First-principles data

compound, case, method, remark, "Rh 3d5/2 binding energy (referenced to the Fermi level, calibrated to one measured line) [eV]", ΔE_B(Rh 3d5/2) relative to the substrate line [eV]
bare Rh(111), "surface Rh atom (bonded to 9 Rh, and to Co of the adsorbate; level with the adsorbate-free surface's top heavy atom) beside intact adsorbed CoCp(CO)2, coverage 1.01 per nm²", RPBE ΔSCF on r2SCAN+rVV10 geometries, "its lab check passed, but had no case like this; at best metastable, as a reacted form is lower", 306.89, -0.33